At the HSE06 ΔSCF on r2SCAN+rVV10 geometries level, a surface Y atom (bonded to 5 O, and to 2 O of the adsorbate; 1.1 Å below the adsorbate-free surface's top heavy atom) beside reacted hexafluoroacetylacetone (enol) (split into C5HF6O2 (on Y) and H (on O)) on bare bixbyite Y2O3(111) (coverage 0.52 per nm²) (remark: its lab check passed, but had no case like this; other products may be lower; less sure for a transition metal in a compound) shows a XPS chemical shift of Y 3d5/2 from the substrate component of 0.33 eV.